formula  system  method  remark  TS energy relative to separated reactants [eV]  reaction barrier from the adsorbed state [eV]  ΔETS = ETS(with inhibitor) − ETS(without inhibitor), best site on each surface [eV]
silicon (100) surface, 2×1 dimer reconstruction, with one hydrogen atom on each dimer atom  reaction Si-H* + MoCl5 → Si-MoCl4* + HCl at a full inhibitor layer of butylphosphonic acid (bound by BuPO3H2 + H* → PC4H10O3* + H2; 5.1 per nm²), less one molecule per cell,, slab cell with a surface area of 1.18 nm²  r²SCAN+rVV10  not checked against measurements; a higher saddle may lie on the way; an unconfirmed saddle  2.25  2.93  2.23